Formula; System; Functional; Remark; Result
AcBbA BcCaB → AcBbA CaAbC slide of an α-In2Se3-type Ga2Te3 bilayer, upper layer fourfold side down, lower fourfold side up; site letters run upward through the stack, cations lowercase and anions uppercase; DFT (LDA); "not checked against measurements; rough, as the gap is nearly or fully closed; a layer's own planes slip at some shifts, so it may keep its form only by symmetry"; "change in the electrostatic potential step (top vacuum minus bottom vacuum) -11.4 mV; reversible 2D polarisation P_⊥ (half the absolute change in perpendicular dipole moment per unit area) 0.051 pC/m"
a bilayer of ZrSSe (Se-Zr-S from the bottom) on ZrSe2 sliding from AbC AbC to AbC BcA stacking; sites lettered from the bottom, anions in capitals, strained to a common lattice; HSE06-D3(BJ) on r2SCAN+rVV10 geometries; not checked against measurements; "change in the electrostatic potential step (top vacuum minus bottom vacuum) -0.1 mV; reversible 2D polarisation P_⊥ (half the absolute change in perpendicular dipole moment per unit area) 0.001 pC/m"
α-In2Se3-type In2Te3 bilayer with the fourfold sides facing outward, sliding AbBcA BaCcB → AbBcA CbAaC; site letters run upward through the stack, cations lowercase and anions uppercase; HSE06-D3(BJ) on r2SCAN+rVV10 geometries; "not checked against measurements; a layer's own planes slip at some shifts, so it may keep its form only by symmetry"; "change in the electrostatic potential step (top vacuum minus bottom vacuum) -94.0 mV; reversible 2D polarisation P_⊥ (half the absolute change in perpendicular dipole moment per unit area) 0.416 pC/m"
bilayer of α-In2Se3-type Al2Te3 (fourfold side down) sliding from AbBcA BcCaB to AbBcA CaAbC stacking; site letters run upward through the stack, cations lowercase and anions uppercase; r2SCAN+rVV10; "not checked against measurements; rough, as the gap is nearly or fully closed"; "change in the electrostatic potential step (top vacuum minus bottom vacuum) 17.2 mV; reversible 2D polarisation P_⊥ (half the absolute change in perpendicular dipole moment per unit area) 0.076 pC/m; interlayer binding energy (in AbBcA BcCaB stacking) 15.51 meV/Å²; peak interlayer shear stress (out of AbBcA BcCaB stacking) 285 MPa"
parallel bilayer of H-WTe2 on SnS2 sliding from AbC AbA to AbC BcB stacking; stacking order: bottom → top, anions: uppercase, in-plane lattices: strained to match; DFT (LDA); "not checked against measurements; rough, as the gap is nearly or fully closed"; "change in the electrostatic potential step (top vacuum minus bottom vacuum) 27.6 mV; reversible 2D polarisation P_⊥ (half the absolute change in perpendicular dipole moment per unit area) 0.122 pC/m; sliding barrier (out of AbC BcB stacking) 35.06 meV per unit cell; sliding barrier per area (out of AbC BcB stacking) 3.231 meV/Å²; sliding barrier (out of AbC AbA stacking) 17.52 meV per unit cell; peak interlayer shear stress (out of AbC BcB stacking) 738 MPa"
bilayer of α-In2Se3-type Al2Se3 (fourfold side down) sliding from AbBcA BaAcB to AbBcA CbBaC stacking; site letters run upward through the stack, cations lowercase and anions uppercase; optB86b-vdW; "not checked against measurements; rough, as the gap is nearly or fully closed"; "change in the electrostatic potential step (top vacuum minus bottom vacuum) 10.2 mV; reversible 2D polarisation P_⊥ (half the absolute change in perpendicular dipole moment per unit area) 0.045 pC/m"